Calculated properties

According to HSE06 on r2SCAN geometries, an In atom (bonded to 5 O; 3.16 Å from the defect) at an O vacancy (charge +2; the missing O was bonded to 3 In; nearest metals In at 2.4 Å, In at 2.5 Å, In at 3.0 Å, Zn at 3.1 Å and In at 3.2 Å) in amorphous In-Ga-Zn-O (In:Ga:Zn = 3:1:1) (remark: such values missed their lab check, which had only other elements; a learned potential made the glass) has a QCC C_Q for In-115 of -172 MHz.